Computed values

* Ag7 Cu1 (P4/mmm), neutral vacant Ag site (site 2 of 4), 32-atom host supercell: SG4 density of states within about 0.4 eV of the Fermi level 0.287 states/eV per atom
* Co1 P1 Te1 (P2_1/c): MACE-MPA-0 (machine-learned potential) volume 16.9 Å³/atom
* U2Ni2In (P4/mbm), (100) surface, 7.4 Å film: DFT-LDA density of states within about 0.2 eV of the Fermi level 2.392 states/eV per atom, spin polarisation near the Fermi level 37.54 %, largest spin moment on one atom 2.049 μB
* Ga2 Sr2 Zn1(010) (C2/m), 7.1 Å thick layer: r²SCAN calculated band gap 0.00 eV
* SrS3, (100) film, about 13 Å thick: r²SCAN ionization energy 5.50 eV
* Nb5 Pd1 Se8 (Pm), mid pair: GFN1-xTB (tight binding) density of states within about 0.4 eV of the Fermi level 1.168 states/eV per atom
* Ti10Ga3As3 (P-62m), Hf substituting for Ti (next to 2 As, 3 Ga and 10 Ti), 1 in 20: rev-vdW-DF2 density of states within about 0.4 eV of the Fermi level 0.789 states/eV per atom
* W2MoN3 (P-6m2), S substituting for N (next to 6 W), 1 in 12: AM05 density of states within about 0.4 eV of the Fermi level 0.522 states/eV per atom
* Ag1 Mg4 Y1 (Pmma): r²SCAN lattice constant a 8.826 Å, lattice constant b 4.086 Å, lattice constant c 7.724 Å, density 3.506 g/cm³, mean distance to the nearest neighbour 2.838 Å, shortest distance between two atoms 2.725 Å
* Bi1 In3 Se1(001) (P2_1/m), 9.6 Å thick layer: GGA-PBEsol surface energy 0.36 J/m2
* Ba2ZnSn (P21/m), (010) surface, 14.4 Å film: HSE ionization energy 2.60 eV
* Ag3 Mg1, slab model of the (0001) surface, thickness ~7 Å, Cu replacing the outermost Ag atoms: GGA-PBEsol (remark: doubtful) density of states within about 0.2 eV of the Fermi level 0.630 states/eV per atom
* Cd2 O1 Rb2 Se2(010) (C2/m), 6.4 Å thick layer: r2SCAN+D4 electron affinity 2.72 eV
* Cd3 Mg2 S1 Te4(010) (Cm), 6.7 Å thick layer: HSE electron affinity 3.33 eV
* CoNiCu2 (R-3m), (11-20) surface, 3.7 Å film: optB88-vdW work function 4.51 eV
* Cu1 La2 O6 Pd1, slab model of the (11-20) surface, with a thickness of about 8 Å: PBEsol+DMFT largest lasting moment of a d shell in the paramagnet 0.813 μB, largest instantaneous moment of a d shell 1.143 μB